Calculations on a sheet of Sb2S3 with HSE06@PBE yield a theoretical band gap of 1.84 eV.

As measured, Pd (fcc, Fm-3m) has a mean surface energy of 2.1 J/m². With EAM (force field), we obtain for the (111) face of Pd (Fm-3m) (17.9-Å-thick slab) a surface energy of 1.51 J/m2.

With DFT (PBE), we obtain for the (110) face of L10 AuAg (6.2-Å-thick slab) a mean distance to the nearest neighbour of 2.903 Å and a distance between the film's outermost nuclei of 4.160 Å.

With DFT (PBEsol), we obtain for a 2D form of Pt₄Se₅S₃ (remark: doubtful) an ionization energy of 5.77 eV.